Calculated properties

[DFT (PBEsol)] Pd8In (I4/mmm), (110) surface, 5.9 Å film: surface energy γ = 1.90 J/m²
[HSE06 hybrid DFT] Au3In2Bi (010) (#63), film thickness 3.8 Å (remark: doubtful: it includes the strain energy of another functional's geometry): surface energy γ = 0.54 J/m²
[rMS-RPBEl] palladium phosphide sulfide (PdPS) (#198), (001) surface plane, film thickness 8.7 Å (remark: doubtful: it includes the strain energy of another functional's geometry): surface energy γ = 0.24 J/m²
[WC] magnesium hafnate (MgHfO3) (#148), (10-11) surface plane, film thickness 4.4 Å (remark: doubtful: it includes the strain energy of another functional's geometry): surface energy γ = 1.01 J/m²
[r2SCAN meta-GGA] Ba2CaSeO6 (110) (#225), film thickness 5.8 Å: surface energy γ = 1.28 J/m²
[HSE06 hybrid DFT] FeCoNi2 (10-10) (#164), film thickness 4.3 Å (remark: doubtful: it includes the strain energy of another functional's geometry): surface energy γ = 1.66 J/m²
[DFT (PBEsol)] V7Ge (100) (#139), film thickness 4.2 Å: surface energy γ = 2.47 J/m²
[vdW-DF3-opt2] Ir4Ni (100) (#87), film thickness 14.9 Å (remark: doubtful: it includes the strain energy of another functional's geometry): surface energy γ = 3.55 J/m²
[DFT (PBEsol)] TiVN (P4/nmm), (100) surface, 7.5 Å film: surface energy γ = 2.98 J/m²
[r2SCAN+SOC] Y2Sb (100) (#129), film thickness 4.4 Å (remark: doubtful: it includes the strain energy of another functional's geometry): surface energy γ = 0.99 J/m²
[DFT (PBEsol)] ScZrZn2 (Fm-3m), (110) surface, 7.0 Å film: surface energy γ = 1.62 J/m²
[r2SCAN+D4] AgCd2GaSe4 (010) (#8), film thickness 10.4 Å (remark: doubtful: it includes the strain energy of another functional's geometry): surface energy γ = 0.36 J/m²
[MACE-MPA-0 (machine-learned potential)] Sn2Ge3SeTe4 (R3m), (11-20) surface, 4.3 Å film: surface energy γ = 0.15 J/m²
[PET-OMat-S (machine-learned potential)] CrIr (11-20) (#187), film thickness 4.0 Å: surface energy γ = 2.77 J/m²
[r2SCAN meta-GGA] Sc2HfPd3Ge3 (Amm2), (010) surface, 5.8 Å film: surface energy γ = 1.82 J/m²
[HSE06 hybrid DFT] LiFeSn2O6 (C2/c), (001) surface, 5.5 Å film (remark: not the ground state): surface energy γ = 1.08 J/m²